Formula	Case	Method	Remark	Isotropic C-13 hyperfine parameter of the atom with the largest spin population, charge -3 [MHz]
interstitial C near the interface of nitrided SiO2 on the polar faces of 4H-SiC	0.6 Å into the amorphous SiO2 from interface 2, the C face, (000-1), of 4H-SiC against nitrided SiO2, bonded to 1 C + 3 Si at charge +2, bonded to 1 C + 2 Si at charge -4	HSE06	one site in one model; its rebonding leaves an atom further out short of a bond; the defect moves or rebonds away from this site; this method missed its lab check	13.3